Calculated properties

| formula | system | theory | remark | equilibrium charge state over the entire bandgap of amorphous InGaZnO₄ [e] |
|---|---|---|---|---|
| C on O's site near the interface of amorphous HfO2 on amorphous InGaZnO4 | 3.1 Å into the amorphous InGaZnO4 from interface 1 | DFT-r2SCAN | one site in one model; shallow levels aren't counted; includes a wider rearrangement of the stack | 6 |
| Sn_Ga near the a-SiO₂/a-InGaZnO₄ interface (model 2) | at a depth of 6.3 Å in amorphous InGaZnO₄ from interface 1, 4-fold coordinated by O | DFT-HSE06 | one site in one model; shallow levels aren't counted | 1 |
| Si substituting for Al near the a-Al₂O₃/a-InGaZnO₄ interface | at a depth of 0.5 Å in amorphous Al₂O₃ from interface 2, 4-fold coordinated by O | TASK | one site in one model; shallow levels aren't counted | 1 |